Computed values

quartz (SiO2) (P3221), Be dopant on a Si site by HSE06 (remark: this charge state isn't settled) => displacement of the Be atom from the lattice site (charge +2) 0.93 Å